DFT results

| formula | functional | remark | result |
|---|---|---|---|
| tetragonal Nb3B2 (100)/monoclinic La2SiO5 (100) contact, lattice match 2 | r2SCAN+rVV10 with HSE06 band edges | this method failed a lab check: a barrier's change between two metals on one substrate | n-type barrier height 2.01 eV; p-type barrier height 4.23 eV |
| cubic ZnSe (110)/tetragonal SnO2 (110) interface, lattice match 2 | r2SCAN+rVV10 | - | interfacial work of separation 0.704 J/m²; d_min (film–substrate) 1.84 Å; dipole-induced potential shift at the interface -1.11 eV |
| Ga0.5625In0.4375As/Al0.5625In0.4375P heterojunction (substrate: In0.375Al0.625As(001)) | HSE06 + SOC | - | conduction band step from Ga0.5625In0.4375As to Al0.5625In0.4375P 0.505 eV; valence band step from Al0.5625In0.4375P to Ga0.5625In0.4375As 0.628 eV; calculated Eg(In0.4375Ga0.5625As) 0.719 eV; calculated Eg(In0.4375Al0.5625P) 1.85 eV |
| Ag(001) on SnO2(100) (rutile structure) | r2SCAN+rVV10 | - | film–substrate separation 1.97 Å |
| film of Cr (110) on In2O3 (01−12) (corundum structure) | r2SCAN+rVV10 | - | film–substrate separation 1.18 Å |
| cubic V3Ge (100)/tetragonal Ca4Bi2O (001) interface | r2SCAN+rVV10 | - | d_min (film–substrate) 3.00 Å; dipole-induced potential shift at the interface 0.877 eV |
| hexagonal NbN (10-10)/orthorhombic Ca2Si (100) interface | r2SCAN+rVV10 | - | d_min (film–substrate) 2.46 Å; dipole-induced potential shift at the interface 2.90 eV |
| hexagonal AuSn (0001)/cubic Au (111) interface | r2SCAN+rVV10 | - | interfacial work of separation 1.67 J/m²; d_min (film–substrate) 2.65 Å; work function difference (AuSn minus Au) -0.806 eV |
| tetragonal BiOBr (001)/tetragonal NdSF (001) heterojunction, lattice match 2 | r2SCAN+rVV10 with HSE06 band edges | 4f levels left out | valence band step from NdSF to BiOBr -0.981 eV; conduction band step from NdSF to BiOBr -0.240 eV |
| Ge/Mg0.8125Cd0.1875S heterojunction (substrate: Ge(110)) | HSE06 + SOC | - | valence band step from Mg0.8125Cd0.1875S to Ge 2.79 eV; calculated Eg(Ge) 0.716 eV; calculated Eg(Cd0.1875Mg0.8125S) 3.82 eV |
| cubic LuMg (100)/orthorhombic Sr3GeO (010) contact, lattice match 3 | r2SCAN+rVV10 with HSE06 band edges | this method failed a lab check: a barrier's change between two metals on one substrate | n-type barrier height 0.417 eV; p-type barrier height 0.240 eV |
| cubic NiO (100)/orthorhombic CaZrO3 (010) heterojunction | r2SCAN+rVV10 with HSE06 band edges | - | valence band step from CaZrO3 to NiO 0.987 eV; conduction band step from CaZrO3 to NiO -0.0183 eV |
| Mg2Al2Te5 homobilayer | r2SCAN+rVV10 | this method failed a lab check: work of separation | work of adhesion 0.229 J/m² |
| bilayer with SnSe on top of PbI2 | HSE06 with r2SCAN's spin-orbit shift | - | calculated Eg(PbI2) 2.54 eV; calculated Eg(SnSe) 1.51 eV |
| orthorhombic FeP2 (010)/orthorhombic MgB7 (011) interface | r2SCAN+rVV10 | - | interfacial work of separation 2.34 J/m²; d_min (film–substrate) 1.90 Å; dipole-induced potential shift at the interface 0.158 eV |
| orthorhombic TiSi (110)/orthorhombic Sr3SiO (100) contact | r2SCAN+rVV10 with HSE06 band edges | this method failed a lab check: a barrier's change between two metals on one substrate | n-type barrier height 0.736 eV; p-type barrier height -0.0533 eV |
| LaSc0.75Ga0.25O3/PbHfO3 heterojunction (substrate: PbHfO3(001)) | a dielectric-dependent hybrid + SOC | - | valence band step from PbHfO3 to LaSc0.75Ga0.25O3 -0.811 eV; calculated Eg(LaGa0.25Sc0.75O3) 6.26 eV; calculated Eg(PbHfO3) 3.48 eV |
| P-3m1 Ge2Sb2Te5(0001) on F-43m SiC(110) | r2SCAN+rVV10 with HSE06 band edges | - | valence band step from SiC to Ge2Sb2Te5 1.31 eV; conduction band step from SiC to Ge2Sb2Te5 -0.585 eV |
| P4/nmm NaMgAs(101) on P41212 TeO2(100) | r2SCAN+rVV10 with HSE06 band edges | - | valence band step from TeO2 to NaMgAs 2.24 eV; conduction band step from TeO2 to NaMgAs -0.129 eV |
| rhombohedral KLaTe2 (10-14)/cubic SrTe (100) interface | r2SCAN+rVV10 | - | interfacial work of separation 0.801 J/m²; d_min (film–substrate) 3.26 Å; dipole-induced potential shift at the interface 0.286 eV |
| orthorhombic Ru4Si3 (001)/cubic Cu (111) interface | r2SCAN+rVV10 | - | interfacial work of separation 3.35 J/m²; d_min (film–substrate) 2.26 Å; work function difference (Ru4Si3 minus Cu) -0.408 eV |
| monoclinic Ca3V2O8 (100)/orthorhombic LiC (011) interface | r2SCAN+rVV10 | - | interfacial work of separation 0.756 J/m²; d_min (film–substrate) 1.88 Å; dipole-induced potential shift at the interface 0.235 eV |
| Ca gate electrode on a-ZrO2 | r2SCAN with HSE06 band edges | a learned potential made the glass; doubtful | p-type barrier height 4.36 eV |
| tetragonal Zr3GeO8 (001)/cubic Ca2Ta2O7 (100) heterojunction | r2SCAN+rVV10 with HSE06 band edges | - | valence band step from Ca2Ta2O7 to Zr3GeO8 -3.16 eV; conduction band step from Ca2Ta2O7 to Zr3GeO8 -1.15 eV |